Calculated properties

When ethanethiol on the clean Mo(110) surface (molecularly adsorbed at 0.89 per nm²) is calculated with r2SCAN+rVV10 (remark: at best metastable, as a reacted form is lower in r2SCAN+rVV10), the shortest bond length between an S atom of the adsorbate and an Mo atom of the surface is 2.43 Å, the largest S-H bond length change, adsorbed minus free molecule is 0.020 Å and the largest S-C bond length change, adsorbed minus free molecule is 0.019 Å.